SiH2I2* → SiH2I* + I* on Co/Si-terminated CoSi(100) with 3.4 preadsorbed CH2CHCH2 per nm², simulation cell of 1.17 nm² in the surface plane | harmonic transition-state theory on RPBE//rev-vdW-DF2 (remark: the layer rearranges into a higher form than its reference, and a lower one may exist; it may split as it lands; the barrier may be too high, as the path starts above the reactants' lowest state; the reactant is unbound in this method, so this means little) | log10(k_1/s⁻¹), forward step, T = 200 °C: 5.2 | log10(k_1/s⁻¹), forward step, T = 300 °C: 6.5 | log10(k_1/s⁻¹), forward step, T = 400 °C: 7.4
gas-phase dissociative ionization e⁻ + Hf(NMe2)(OH)3 → Hf(NMe2)(OH)2 + OH⁺ + 2 e⁻ | CCSD(T)//ωB97X-D3(BJ) (remark: not checked against measurements) | 0 K thermochemical threshold energy: 18.56 eV
clean InP(110) slab, reaction As4(g) → As4* (adsorption of a growth species), periodic cell with a 1.47 nm² cross section | r2SCAN+rVV10 | shortest bond from the adsorbed As to the surface's P: 2.72 Å | shortest bond from the adsorbed As to the surface's In: 2.99 Å
In-Zn-O in the amorphous phase (In:Zn at. ratio 5:1), In atom (bonded to 6 O; 2.78 Å from the defect) at interstitial H (charge +1; as a hydroxyl; nearest metals Zn at 2.4 Å, In at 2.6 Å, In at 2.7 Å, In at 2.8 Å and Zn at 2.8 Å) | r2SCAN (remark: such values missed their lab check, which had only other elements; a learned potential made the glass) | ¹¹⁵In quadrupolar coupling constant C_Q: -252 MHz | asymmetry parameter η of the electric field gradient tensor: 0.52
the reaction SiF3I* → SiF3* + I* on Co/Si-terminated CoSi2(110) | rev-vdW-DF2 (remark: this method missed its lab check) | activation energy from the adsorbed reactant: 0.30 eV | apparent activation energy relative to the gas-phase reactant: -0.20 eV
a single W adatom on Ta(110) with Zn in a quarter of its top layer | PBEsol (remark: not checked against measurements; the added element's arrangement is assumed) | minimum activation energy for surface diffusion by hopping: 1.354 eV | adatom–substrate atom exchange barrier: 0.982 eV
amorphous Ga-Zn oxide (Ga:Zn = 1:1), Zn atom (bonded to 4 O; 3.30 Å from the defect) at an O vacancy holding two H (charge 0; as two H on metals; the missing O was bonded to 2 Ga and 1 Zn; nearest metals Ga at 1.7 Å, Ga at 2.0 Å, Zn at 2.4 Å, Zn at 3.0 Å and Zn at 3.3 Å) | LAK on r2SCAN geometries (remark: such values missed their lab check; a learned potential made the glass) | zinc-67 quadrupolar coupling C_Q: -18.5 MHz
bare Co(0001), surface Co atom (bonded to H and 9 Co; level with the adsorbate-free surface's top heavy atom; one of 2 alike) beside the adsorbed product of the step OMe* → H2C=O* + H* (earlier: OMe is adsorbed alone), coverage 1.19 per nm² | RPBE ΔSCF on r2SCAN+rVV10 geometries (remark: its calibration, in a metal, may not carry over; the product may have lower forms; about the mean of a spin-split line) | binding energy of the Co 2p3/2 photoemission line (zero at the Fermi level, calibrated using one measured line): 778.12 eV
Ni on the Al site at the Σ3 (111)[1-10] symmetric tilt grain boundary of CsCl-type RuAl, number of solute atoms per unit GB area = 1.62 nm⁻² | r2SCAN (remark: not checked against measurements) | minimum E_seg with respect to an equivalent bulk RuAl site (negative if bound): -0.32 eV
SiH3Cl* → SiH3* + Cl* on O-precovered, Si-terminated Mo3Si(110) (17.0 O/nm²), simulation cell of 1.35 nm² in the surface plane | harmonic transition-state theory on r2SCAN+rVV10//rev-vdW-DF2 (remark: the same calculation in rev-vdW-DF2 missed its lab check on clean surfaces' barriers; the layer has a lower arrangement that the search missed; the barrier may be too high, as the path starts above the reactants' lowest state; the surface itself rearranges; counts from the reactant's rearranged layer; the top may be too high, as its layer is in a higher form than the reactant's; the search may have missed a lower arrangement of the layer; may include a further rebuilding of the surface) | log10 of the reactive sticking coefficient at 300 °C, neglecting site blocking by the layer: -27.8
gaseous WCl5(OMe2), name: pentachloro(dimethyl ether)tungsten | binary-encounter-Bethe (BEB) theory on G0W0 levels//ωB97X-D3(BJ) (remark: not checked against measurements) | maximum total ionisation cross section by electron impact: 30.6 Å² | electron energy E_max at peak ionization cross section: 70 eV
an extra Mo atom in amorphous TeO2, charge 0, mean over cells | r2SCAN (remark: not checked against measurements; a learned potential made the glass; a saddle is unconfirmed; a lower path may be missing) | energy barrier to migrate 10 Å from the most stable site: 4.83 eV
cubic GaP, defect pair of an O-for-P substitution and an O-for-P substitution, charge +2, C2v symmetry, local vibrational mode: the 6th highest of 6 found about its light atoms, shared by the defect's O and O, in a phonon gap | r2SCAN (remark: its lab check passed, but had no case like this) | harmonic vibrational wavenumber: 278 cm⁻¹ | harmonic wavenumber ν̃ of the doubly ¹⁸O-labelled defect (both ¹⁶O replaced): 269 cm⁻¹
wurtzite AlN, defect pair of a Ca-for-Al substitution and a vacant N site, M_tot = 0 μ_B at q = 0, M_tot = 1 μ_B at q = -1 | HISS (remark: such values missed their lab check) | lattice relaxation energy in charge state 0, starting from the relaxed structure of charge state -1: 0.87 eV | Huang–Rhys factor on the q = 0 potential energy surface, starting from the q = -1 structure: 16 | ħω_eff, charge state q = 0, along the 0/-1 configuration coordinate: 47 meV | lattice relaxation energy in charge state -1, starting from the relaxed structure of charge state 0: 0.87 eV | Huang–Rhys factor on the q = -1 potential energy surface, starting from the q = 0 structure: 15 | ħω_eff, charge state q = -1, along the 0/-1 configuration coordinate: 49 meV
In-Zn-O in the amorphous phase (In:Zn at. ratio 1:1), O atom (bonded to 3 In and 1 Zn; 2.92 Å from the defect) at an O vacancy holding two H (charge 0; as two H on metals; the missing O was bonded to 2 In and 2 Zn; nearest metals Zn at 2.0 Å, In at 2.1 Å, Zn at 2.5 Å, In at 2.7 Å and In at 3.4 Å) | r2SCAN (remark: such values missed their lab check; a learned potential made the glass; the structure isn't a minimum in HSE06) | ¹⁷O NMR quadrupolar coupling parameter C_Q: -2.51 MHz | asymmetry parameter η of the electric field gradient tensor: 0.62
surface reaction NH3_ads → NH2_ads + H_ads on Mo(321) with 3.0 × 10¹⁴ cm⁻² of preadsorbed (CH3)3CN, simulation cell of 1.67 nm² in the surface plane | optB88-vdW//rev-vdW-DF2 (remark: the same calculation in rev-vdW-DF2 missed its lab check on clean surfaces' barriers; the layer has a lower arrangement that the search missed; counts from the reactant's rearranged layer; the top may be too high, as its layer is in a higher form than the reactant's; the search may have missed a lower arrangement of the layer; any barrier to entering the layer is left out) | apparent activation energy relative to the gas-phase reactant: -0.21 eV
α-Al2O3 [R-3c], Bi-for-Al substitution, q = -1, S = 1/2, approximately C3 symmetry | DD-PBE0 on HSE06 geometries | net unpaired spin on all aluminum atoms combined: 0.04 electrons | net unpaired spin on all bismuth atoms combined: 0.50 electrons | net unpaired spin on all oxygen atoms combined: 0.46 electrons
gaseous InMe2(CH2SiMe3), name: dimethyl(trimethylsilylmethyl)indium | binary-encounter-Bethe (BEB) theory on G0W0 levels//ωB97X-D3(BJ) (remark: not checked against measurements) | electron energy E_max at peak ionization cross section: 70 eV
bare (10-10) facet of hexagonal wurtzite ZnO, Cl atom (bonded to 2 Zn of the surface; Cl-surface Zn 2.20 to 2.52 Å) of the adsorbed product of the step TiCl3* → TiCl2* + Cl* (earlier: TiCl4 dissociates at its bond to Cl), adsorption density 0.75 nm⁻² | r2SCAN ΔSCF on r2SCAN+rVV10 geometries (remark: its lab check passed, but had no case like this; the product may have lower forms) | Cl 2p3/2 binding energy (referenced to the vacuum level of the adsorbate-free surface, calibrated to one measured line): 203.90 eV
reaction Ir(EtCp)(chd)* + O* → Ir(chd)* + cyclo[C(CH2CH3)(O)CHCHCHCH]* on Ir(211), chd: 1,3-cyclohexadiene | optB88-vdW//rev-vdW-DF2 (remark: the same calculation in rev-vdW-DF2 missed its lab check; an adsorbate's ring lies on the surface, and has nearly left its metal; a much lower path may exist; only an estimate, as no saddle converged) | reaction barrier referenced to the separately adsorbed reactants: 3.75 eV
the aqueous cleavage of the Si-O bond of Si(OSi(OH)3)F2-OSi(OH)3 (a cluster model of SiO2) by water (helped by H3PO4), 3 further explicit waters, etchant at 1 mol/L, associative path | PBE0-D3(BJ)/SMD//B3LYP-D4 (remark: this method missed its lab check) | effective activation Gibbs energy at 25 °C (maximum rise above the lowest preceding minimum, reactants included): 56.1 kJ/mol | log10 of the per-bond transition state theory rate in s⁻¹ at 25 °C in 1 M etchant: 3.0
alpha-quartz SiO2, defect pair of a C-for-O substitution and K in an interstitial position, charge 0, spin 1/2, about C1 symmetry, nucleus: O with 2 Si at 1.61 to 1.62 Å, 2.79 Å from the atom with the most spin | PBEsol on HSE06 geometries | a_iso(¹⁷O): -8.67 MHz | uniaxial hyperfine constant b of the oxygen-17 nucleus (A∥ = a + 2b): -5.05 MHz | electric quadrupole interaction constant eQV_zz/h of O-17: -4.96 MHz | local spin population from Voronoi analysis: 0.032 electrons
diffusion of Nb along the (11-22)[1-100] symmetric tilt GB in hcp Ru | PBEsol (remark: the same calculation in r2SCAN missed its lab check) | diffusion activation energy along [1-100], including any defect formation: 4.47 eV | diffusion activation energy along [11-2-3], including any defect formation: 3.87 eV | activation energy difference relative to bulk diffusion, along the easiest direction: -1.47 eV | lowest grain-boundary diffusion activation energy relative to bulk, including the segregation energy: -1.83 eV
gaseous Te(SiMe3)F, name: fluoro(trimethylsilyl)tellurium | binary-encounter-Bethe (BEB) theory on Hartree-Fock orbitals with an ωB97M-V threshold (remark: this method missed its lab check) | maximum total ionisation cross section by electron impact: 17.2 Å²